Simulation summary

## a 5-atom Pt cluster on Si(111), with one CH3 on each top Si atom, lowest form found, unreacted with the surface
r²SCAN+rVV10 results
remark: this method missed its lab check; includes a change of depth between the clusters; a larger cell may hold a lower, longer shape; rests on an intact structure that is metastable against reacting with the surface
energy to split into supported clusters of 3 and 2 atoms: 2.34 eV

## Mn_5 cluster adsorbed on Ti(0001), best structure from the search, no reaction with the substrate
PBEsol results
remark: the same calculation in r2SCAN+rVV10 missed its lab check; a larger cell may hold a lower, longer shape; rests on an intact structure that is metastable against reacting with the surface; the program warned about an electronic state; the slab's magnetism may be an artefact
energy to split into supported clusters of 3 and 2 atoms: 0.56 eV

## Re_5/ML-WS2 (ML = monolayer), best structure from the search, no reaction with the substrate
rev-vdW-DF2 results
remark: the same calculation in r2SCAN+rVV10 missed its lab check; rests on an intact structure that is metastable against reacting with the surface
energy to split into supported clusters of 3 and 2 atoms: 5.34 eV